intermetallic TiRhCoSn (110) (F-43m), 4.4 Å film by LDA (remark: not the ground state; doubtful: it includes the strain energy of another functional's geometry) -> specific surface energy 1.68 J/m²
NbPdSi (niobium palladium silicide) (Pnma), (010) surface, 3.7 Å film by r2SCAN -> near-Fermi-level density of states (DOS, window half-width ≈ 0.2 eV) 0.702 states/eV per atom
TiVO4 (titanium vanadium oxide) (Pmma) by r2SCAN -> near-Fermi-level density of states (DOS, window half-width ≈ 0.4 eV) 0.226 states/eV per atom, spin polarisation near the Fermi level 99.55 %, maximum local spin moment 0.913 Bohr magnetons
HfFeRhIn (F-43m), Pb substituting for In, 1 in 8 by r2SCAN (remark: doubtful) -> substitutional energy 0.05 eV
intermetallic BaBi3 (Pm-3m), Sb incorporated on the Bi sublattice, 1 in 24 by r2SCAN -> substitutional energy 0.07 eV
In5GaAs2Sb4 (Pm), neutral In vacancy defect (site 2 of 5), 24-atom cell by BEEF-vdW -> near-Fermi-level density of states (DOS, window half-width ≈ 0.4 eV) 0.450 states/eV per atom
intermetallic Ag3Ga2, film with its surfaces parallel to the (0001) planes, about 11 Å thick by PBEsol -> unit-cell parameter a 7.431 Å, mean nearest-neighbour distance 2.610 Å, vertical height h between the lowest and highest atoms 8.622 Å
Rb2PdH4 (rubidium palladium hydride) (P42/mnm), (100) surface, 5.8 Å film by PBEsol -> electron affinity (EA) 1.37 eV
YSi3 (yttrium silicide) (I4/mmm), Ca incorporated on the Y sublattice (17-fold site), 1 in 8 by PBEsol -> near-Fermi-level density of states (DOS, window half-width ≈ 0.4 eV) 0.356 states/eV per atom
Hf3PtS8 (hafnium platinum sulfide) (P2/m) by HSE06+D3(BJ) -> calculated smallest valence-to-conduction band gap at the same k-point 1.999 eV, hole effective mass m_h* harmonically averaged over directions 0.557 mₑ
intermetallic WRh3 (P63/mmc), Ni incorporated on the Rh sublattice, 1 in 18 by PBEsol -> near-Fermi-level density of states (DOS, window half-width ≈ 0.4 eV) 0.707 states/eV per atom
intermetallic Y2PtAg (P4/mmm), neutral Y-on-Pt antisite, 32-atom cell by r2SCAN+SOC -> near-Fermi-level density of states (DOS, window half-width ≈ 0.4 eV) 0.653 states/eV per atom